First-principles data

With r2SCAN meta-GGA, we obtain for a La3Y2Mg3(001) slab (space group Immm) (LaMg-terminated, with Mg beneath) a work function of 3.27 eV.
With r2SCAN meta-GGA, we obtain for the (001) surface of BaRhIn2 (space group Cmcm) (ending in In over BaRh) a work function of 3.70 eV.
With r2SCAN meta-GGA, we obtain for a HfFeSi2(010) slab (space group Immm) (HfSi4-terminated, with Si beneath) a work function of 4.48 eV.
Calculations on the (100) surface of SrRu2Zn2B (space group P4/mmm) (ending in RuZn2 over SrRuB) with r2SCAN meta-GGA yield a work function of 4.24 eV.